{"formula": "amorphous GeSe₂ network", "case": "one He atom, solute at rest in its lowest-energy site in one amorphous cell, centred 3.45 Å from the nearest atom of the solute-free host, minimum solute–host separation r(He–Se) = 3.47 Å", "xc": "r2SCAN+rVV10", "remark": "a learned potential made the glass", "q_Bader(He) [e]": -0.02, "Δr_max of the host atoms [angstrom]": 0.05, "host strain energy [eV]": 0.00}
{"formula": "vapor-phase oxidative addition (OA) step RhH(CO)₃ + HF → RhH₂F(CO)₃", "xc": "transition-state theory with Eckart tunneling on PBE0-D3(BJ)//ωB97X-D3(BJ)", "remark": "the same calculation in ωB97M-V missed its lab check on rates; may be far slower at low pressure", "common logarithm of the high-pressure limiting rate coefficient in cm³ molecule⁻¹ s⁻¹ at 100 °C": -32.5, "common logarithm of the high-pressure limiting rate coefficient in cm³ molecule⁻¹ s⁻¹ at 200 °C": -28.4, "common logarithm of the high-pressure limiting rate coefficient in cm³ molecule⁻¹ s⁻¹ at 300 °C": -25.7, "common logarithm of the high-pressure limiting rate coefficient in cm³ molecule⁻¹ s⁻¹ at 400 °C": -23.8}
{"formula": "CH₃OH adsorbed on Ru(0001) precovered with 1.3 dmpd per nm²", "case": "1.59 nm² cell, dmpd: 2,4-dimethylpentadienyl", "xc": "r2SCAN+rVV10//rev-vdW-DF2", "remark": "the same calculation in rev-vdW-DF2 missed its lab check on clean surfaces; the clean surface's cell may differ in width", "adsorption energy relative to that on the clean surface (positive = destabilized) [eV]": 0.12}
{"formula": "amorphous Ga-Zn oxide (Ga:Zn = 2:1)", "case": "O atom (bonded to 3 Ga; 3.93 Å from the defect) at an O vacancy (charge 0; the missing O was bonded to 2 Ga and 1 Zn; nearest metals Ga at 1.4 Å, Ga at 1.7 Å, Zn at 2.1 Å, Ga at 3.5 Å and Ga at 3.8 Å)", "xc": "LAK on r2SCAN geometries", "remark": "such values missed their lab check; a learned potential made the glass", "¹⁷O quadrupolar coupling constant C_Q [MHz]": 5.12}
{"formula": "V_O with added H near the a-Al₂O₃/a-SiO₂ interface", "case": "depth in a-Al₂O₃ = 2.1 Å, relative to interface 1", "xc": "r²SCAN", "remark": "one site in one model; the passivant doesn't stay bonded at the defect; an unsure charge correction; its depth differs with its charge; the same calculation in HSE06 missed its lab check", "+3/+1 trap level above the valence band edge of amorphous Al₂O₃ [eV]": 1.34}
{"formula": "c-AsB", "case": "Fe in an interstitial position (Feᵢ), charge state +1, 3 unpaired electrons, free-carrier scattering neglected, defect concentration 1 × 10²⁰ cm⁻³", "xc": "r2SCAN + T-matrix and Boltzmann transport", "remark": "this method missed its lab check on dopants that give free carriers; leaves out scattering by the defect's spin or reorientation; rough, as its electronic state depends on the k-points", "lattice contribution to the thermal conductivity at 200 K [W/mK]": 198, "lattice contribution to the thermal conductivity at 400 K [W/mK]": 113, "lattice contribution to the thermal conductivity at 600 K [W/mK]": 87.7}
{"formula": "coherent periodic TiO₂/GeO₂ multilayer in the anatase structure with (001)-oriented layers", "case": "period of 5 and 1 cation planes, stress-free, I4̄m2, ideal anatase frame with a ≤ b, single domain, 0 K, clamped cell", "xc": "r2SCAN+rVV10 with PBEsol's Born charges and ε∞", "remark": "this method missed its lab check", "dielectric constant perpendicular to the layers from a finite difference between ±1 MV/cm": 20.0, "out-of-plane ΔP at E = 1 MV/cm [μC cm⁻²]": 1.68, "stored energy density at an out-of-plane field of 1 MV/cm [J/cm³]": 0.84}
{"formula": "the reaction SiCl2CH2CHCH2* → CH2CHCH2* + SiCl2* on Ni/Si-terminated NiSi(010) (axes b < a < c)", "xc": "rev-vdW-DF2", "remark": "this method missed its lab check; the saddle has no imaginary mode on a rigid slab", "activation energy (Ea) relative to the adsorbed reactant state [eV]": 1.08}
{"formula": "HF-induced splitting of AlF₂(H₂O)-OAl(OH)₂(H₂O) (Al₂O₃ model cluster) at its Al–O bond with H₃O⁺ as co-reactant under aqueous conditions", "case": "3 additional explicit water molecules, 1 M preassociated etchant, incoming ligand binds to the metal first", "xc": "ωB97M-V/SMD//B3LYP-D4", "remark": "this method missed its lab check; the change with temperature is unreliable; the metal has fewer neighbors than in many solids, so may react far more easily than its film; the metal may hold too few waters; ωB97M-V's barriers on metals are below measured ones; forms with a further bridge, which can be much lower, were left out", "largest free energy barrier at 80 °C measured from the reactants or any preceding minimum [kJ/mol]": 43.1, "log₁₀(k_TST/s⁻¹) per bond (80 °C, [preassociated etchant] = 1 M)": 6.5}
{"formula": "zinc-blende GaAs", "sg": "F-43m", "case": "Si on As's site next to a vacancy of Ga, charge -1, spin 1/2, about Cs symmetry, nucleus: As with 4 Ga at 2.45 to 2.47 Å, 3.99 Å from the atom with the most spin, mean of 2 alike", "xc": "DD-PBE0 on HSE06 geometries", "remark": "this charge is never the stable one", "⁷⁵As nuclear quadrupole coupling constant [MHz]": 16.4, "Voronoi atomic spin population ρ [electrons]": 0.044}
{"formula": "amorphous Ga-Zn oxide (Ga:Zn = 1:2)", "case": "Zn atom (bonded to 4 O; 3.37 Å from the defect) at an O vacancy (charge 0; the missing O was bonded to 1 Ga and 2 Zn; nearest metals Zn at 1.3 Å, Ga at 1.6 Å, Zn at 2.2 Å, Zn at 3.4 Å and Ga at 3.4 Å)", "xc": "r²SCAN", "remark": "not checked against measurements; a learned potential made the glass; with the core hole its sign may differ", "initial-state Zn 1s core-level shift (CLS) from the mean Zn binding energy in the defect-free film [eV]": -0.34, "Zn 1s binding energy shift in the initial-state approximation, relative to the same atom without the defect [eV]": 0.11}
{"formula": "diamond-cubic Ge", "sg": "Fd-3m", "case": "Hg on Ge's site, at the measured lattice, charge 0, spin 1, about C3v symmetry, nucleus: Ge with 4 Ge at 2.42 to 2.45 Å, 4.1 Å from the atom with the most spin, mean of 3 alike", "xc": "DD-PBE0 on HSE06 geometries", "remark": "the ground state is unsure; probably depends on the cell's size; sensitive to the k-mesh; the isotropic part lacks core polarization", "isotropic ⁷³Ge hyperfine constant [MHz]": 0.78, "anisotropic ⁷³Ge hyperfine coupling constant b (A∥ = a + 2b) [MHz]": -0.24}
{"formula": "Ru2Al3", "sg": "I4/mmm", "case": "W migration by the vacancy mechanism, on Al's site, paired with a vacancy of Al", "xc": "RPBE on r2SCAN geometries", "remark": "not checked against measurements; activation energies built on it missed their lab check", "migration barrier within the (001) plane [eV]": 1.46, "upper bound on the 3D migration barrier [eV]": 3.57, "highest transition-state energy among the impurity hops, referenced to the ground-state impurity–vacancy complex [eV]": 1.46}
{"formula": "Zr segregated at the Σ5 (310)[001] symmetric tilt grain boundary in fcc Al", "case": "substitutional at the most compressed Al site, one solute per 1.01 nm²", "xc": "r²SCAN", "remark": "this method missed its lab check; may depend on the cell's size", "dopant or impurity segregation energy, bulk Al substitutional site as zero (negative if trapped) [eV]": 0.03}
{"formula": "freestanding (111)-oriented nonpolar Pbcn Hf₀.₅Zr₀.₅O₂ thin film with a thickness of 5 cation layers", "case": "indexed with a 4.9 × 5.7 × 5.2 Å unit cell, Hf and Zr alternating plane by plane, lateral cell vectors relaxed, areas per the as-cut cell, unpassivated faces", "xc": "r2SCAN+rVV10", "remark": "not checked against measurements", "bulk energy difference ΔE, parent phase minus monoclinic (P21/c) phase [meV per cation]": 131.9}
{"formula": "wurtzite ZnS with Mg on 25% of the cation sites", "case": "stress-free, one quasi-random Zn36Mg12S48 cell, uniform polarization reversal through the layered hexagonal structure", "xc": "HSE06 on r2SCAN+rVV10 geometries", "calculated energy gap (at the transition state) [eV]": 2.73}
{"formula": "aqueous cleavage of the Si-P bond of SiH2(OH)-PH2 (a cluster model of phosphorus-doped silicon) by OH⁻ with N(CH3)4⁺", "case": "3 extra explicit H2O, [preassociated etchant] = 1 M, associative mechanism", "xc": "ωB97M-V/C-PCM//B3LYP-D4", "remark": "this method missed its lab check; the change with temperature is unreliable", "log₁₀(k_TST/s⁻¹) per bond (80 °C, [preassociated etchant] = 1 M)": 5.0}
{"formula": "the aqueous reaction CH3C(O)OOH + GeF(OH)(SiH3)2 → CH3COOH + GeF(OH)(SiH3)(OSiH3)", "case": "undissociated molecules at 1 mol/L in pure water, no explicit solvent", "xc": "DLPNO-CCSD(T)/CBS//B3LYP-D4 plus ωB97M-V/SMD solvation", "remark": "checked against only a few measurements", "change in Gibbs energy on reaction at 25 °C [kJ/mol]": -465.1}
{"formula": "three-coordinated Si bonded to one Ge, one O and one Si near the interface of HfO₂/SiO₂ on Si₀.₅Ge₀.₅(001) biaxially strained to Si", "case": "0.4 Å into the Si0.5Ge0.5 from interface 4, the lower (001) face of Si0.5Ge0.5 against SiO2, total charge 0, reaction: Si• + H2O → Si-OH + H", "xc": "HSE06", "remark": "one path at one site in one model; the molecule starts bonded to another atom; the released atom ends up bonded, not free; not checked against measurements", "initial-state energy on the reaction path, measured from the bare neutral dangling bond and isolated H₂O [eV]": -1.17}
{"formula": "ordered Ga₀.₅Al₀.₅Sb", "sg": "P4̄m2, #115", "case": "Cr replacing Ga (Cr(Ga)), chemically ordered alloy", "xc": "HSE06", "remark": "this method missed its lab check", "highest thermodynamically stable charge state [e]": 0.00}
{"formula": "wurtzite AlN", "sg": "P6₃mc, #186", "case": "Sc-vacancy pair (Sc(Al)–V(Al)), charge -2, spin 1/2, about C1 symmetry, nucleus: Al with 4 N at 1.87 to 1.90 Å, 1.87 Å from the atom with the most spin, the higher in isotropic coupling's size of 2 such", "xc": "DD-PBE0 on HSE06 geometries", "remark": "the isotropic part lacks core polarization", "²⁷Al isotropic hyperfine coupling constant [MHz]": -29.3, "²⁷Al anisotropic hyperfine constant b (A∥ = a + 2b) [MHz]": 1.24}
{"formula": "cuprite (Cu₂O)", "case": "Na-H pair (Na(Cu)–Hᵢ), most stable configuration of each charge state", "xc": "HSE06", "remark": "not checked against measurements", "minimum dE_f/dε over defect orientations for biaxial tensile strain in the (001) plane, q = +1, EF at the VBM [meV/%]": -55, "biaxial strain coefficient of the defect formation energy ((001) plane, tensile positive), highest value over all orientations, charge state +1, Fermi energy at the valence-band edge [meV/%]": -7, "rate of change of the formation energy with uniaxial-stress tensile strain along [110], q = +1, Fermi energy at the valence band edge, lowest value over orientations [meV/%]": -39, "max ∂E_form/∂ε for [110] uniaxial stress, tension positive, maximum taken over orientations, charge state q = +1, εF = VBM [meV/%]": 2}
{"formula": "C on Si's site with added H near the interface of nitrided SiO2 on the polar faces of 4H-SiC", "case": "nitrided SiO₂/4H-SiC interface 1 (Si face, (0001)), 0.7 Å into the 4H-SiC", "xc": "HISS", "remark": "one site in one model; the passivant doesn't stay bonded at the defect; not checked against measurements", "hydrogen binding energy (positive when bound, relative to the free atom) for a charge-conserving reaction at q = +1 [eV]": 3.95, "hydrogen binding energy (positive when bound, relative to the free atom) for a charge-conserving reaction at q = 0 [eV]": 3.00, "E_bind relative to an isolated H atom (Fermi energy at the 4H-SiC VBM, positive for exothermic binding) [eV]": 3.95, "Eb vs. free H atom (EF = Ev + Eg/2 in 4H-SiC, > 0 if bound) [eV]": 3.00}
{"formula": "hydroxylated monoclinic ZrO2(001), with 7.5 bridging OH per nm²", "case": "N atom (in C6H17HfN2O; bonded to 2 C and Hf; one of 2 alike) of the adsorbed product of the step O-Hf(NEtMe)3* + H2O → O-Hf(NEtMe)2(OH)* + HNEtMe (earlier: Hf(NEtMe)4 binds at O-H and loses NEtMe as HNEtMe), coverage 0.93 per nm²", "xc": "HSE06 ΔSCF on r2SCAN+rVV10 geometries", "remark": "its lab check passed, but had no case like this; the product may have lower forms", "N 1s core-level binding energy (CLBE, from the surface's pre-adsorption vacuum level, aligned to one measured peak) [eV]": 402.20}